Computed values

According to HSE, Pr2W2O9 [P21/c] (remark: 4f moments left out) has a magnetic moment of 0.00 μ_B/atom.

According to r2SCAN+U, Ba₂HoCu₂CoO₇ [Pmmm, no. 47] (remark: 4f moments left out) has a magnetic moment of 0.00 μ_B/atom.

At the r²SCAN level, Cs₂Ba₂(CO₃)₃ [I2₁3, no. 199] shows a magnetic moment of 0.00 μ_B/atom.

According to r²SCAN, Sr7Mn4O13 [P21/c] has a magnetic moment of 0.00 μ_B/atom.